First-principles data

α-cristobalite SiO2(101) surface with 2.4 OSi(CH3)3 and 2.4 OH groups per nm², C atom (in C5H2F6O2; bonded to O and 2 C, and to C of the surface) of reacted hexafluoroacetylacetone (enol) (turned into C6H5F6O2 (with CH3 from the slab, on Si)), coverage 0.61 per nm² / PBEsol ΔSCF on r2SCAN+rVV10 geometries (remark: its lab check passed, but had no case like this; one of several forms of this termination; other products may be lower) / carbon 1s ionisation energy referred to the adsorbate-free surface's vacuum level after calibration against a single measured line: 292.33 eV